Calculated properties

compound & symmetry & case & functional & remark & result \\
\hline
W(110) with one top-layer W atom replaced by Sn & - & - & r2SCAN+rVV10 on rescaled rev-vdW-DF2 geometries & the same calculation in rev-vdW-DF2 missed its lab check on pure metals & substitutional defect formation energy with chemical potentials from solid α-Sn and solid W -1.41 eV; ΔE_seg (this site minus the equivalent site at 4.4 Å depth) -3.17 eV \\
amorphous InGaZnO₄ cooled from the melt at 270 K/ps & - & O atom (bonded to 3 Ga; to 1 In and 2 Ga without the defect; 3.38 Å from the defect) at interstitial H (charge -1; as a hydroxyl; nearest metals Ga at 2.2 Å, Ga at 2.3 Å, Ga at 2.6 Å, Zn at 2.7 Å and Ga at 2.8 Å) & r²SCAN & not checked against measurements; a learned potential made the glass; metals trap two of the electrons, and in HSE06 such forms are almost never as stable as charge +1; includes a lasting rearrangement of the glass; without the cell's charged background, about 0.2 eV higher per unit of positive charge; with the core hole its sign may differ & initial-state ΔBE(O 1s) vs. the O mean in the defect-free film -0.20 eV; initial-state O 1s core-level shift (CLS) from the same atom's binding energy in the pristine structure -0.49 eV \\
amorphous Ga-Zn oxide (Ga:Zn = 1:2) & - & O atom (of those within 4 Å) whose 1s level changes most at an O vacancy holding one H (charge +1) & r2SCAN ΔSCF & not checked against measurements; a learned potential made the glass; without the cell's charged background, about 0.2 eV higher per unit of positive charge; some sites include a lasting rearrangement of the glass & average O 1s binding energy shift of 5 sites with respect to the O average in the defect-free film 0.20 eV; O 1s core-level shift (CLS) from the mean O 1s BE of the defect-free film, minimum across 5 sites -0.16 eV; O 1s core-level binding energy shift relative to the O average in the defect-free film (maximum over 5 sites) 0.52 eV \\
beta-Si₃N₄ & - & substitutional Nb impurity at the Si site (Nb_Si), defect charge of +1 & HSE06 (partly with r2SCAN force constants) + T-matrix & not checked against measurements; the defect's scattering is probably a little low; a weak resonance can come from the cell's size; this method makes the pure crystal's conductivity far too high & phonon-scattering resonance frequency f_res 4.5 THz \\
HfO₂ & P4₂/nmc & substitutional Bi impurity at the Hf site (Bi_Hf), Δμ_Bi = 0 eV, Δμ_Hf = 0 eV, relative to the elemental phases & r2SCAN with HSE06 band edges & not checked against measurements & defect formation energy ΔHD,q (q = +1, EF = EV) 6.91 eV; defect formation energy ΔHD,q (q = 0, EF = EV) 9.09 eV; defect formation energy ΔHD,q (q = -1, EF = EV) 11.01 eV; defect formation energy with EF halfway between the VBM and CBM 7.83 eV \\
RuAl & Pm-3m & free-standing (111) slab, 0.78 nm thick,, 9 atomic planes, top and bottom surfaces terminated by aluminum & RPBE on rescaled r2SCAN geometries & this method missed its lab check on elements' work functions & electron work function 4.40 eV \\
2H-WSe₂ & - & substitutional Ag impurity at the W site (Ag_W), using elemental reference phases for the atomic chemical potentials & HSE06 & a hybrid suits this metal reservoir poorly; not checked against measurements & defect formation energy ΔHD,q (q = +1, EF = EV) 5.62 eV; defect formation energy ΔHD,q (q = -2, EF = EV) 7.64 eV \\
Mo/TiN/Mo via interface, bcc Mo(110) on both sides, with 11 atomic planes of N-terminated rock-salt TiN(111) & - & listed bottom to top, 10:9:10 surface-cell match, strain ≤ 0.9%, close-packed rows parallel & r²SCAN & this method missed its lab check; an idealized interface & work of adhesion per unit area of the upper Mo to the TiN 4.58 J/m^2 \\
half-Heusler MgPtSb & F-43m & - & PBEsol & not checked against measurements & ρ₀λ product (constant mean free path approximation) 11.5 ×10⁻¹⁶ Ω m² \\
gas-phase reaction GeI4 + H2O → GeI3(OH) + HI & - & - & r2SCAN-D4//PBE0-D3(BJ) & not checked against measurements; the barrier from the reactants' complex may be much higher & one-step barrier height in enthalpy at 298 K with respect to the free reactants 90.5 kJ/mol \\
Si(001) with a nitrided SiO₂ layer & - & Si dangling bond (backed by three Si, a centre of the Pb family) near the interface, at a depth of 1.0 Å in the Si from interface 1 & HSE06 & one site in one model; this method failed its lab check & optical (vertical) transition level ε_opt(0→-1) above the valence band edge of Si 1.33 eV; Franck-Condon shift in the final state of the 0 → -1 charge transition 0.28 eV; optical (vertical) transition level ε_opt(-1→0) above the valence band edge of Si 0.55 eV; Franck-Condon shift in the final state of the -1 → 0 charge transition 0.50 eV; configuration-coordinate difference ΔQ between the 0 and -1 charge states 3.2 amu^½ Å \\
α-quartz SiO₂ & - & H–F complex (Hᵢ–Fᵢ), charge +1, spin 1/2, about C1 symmetry, nucleus: O with 2 Si at 1.69 to 1.81 Å, with the most spin & HSE06 & HSE06, which gave the structure, may spread the hole too far & Np↑ − Np↓ in the atom's PAW sphere 0.655 electrons \\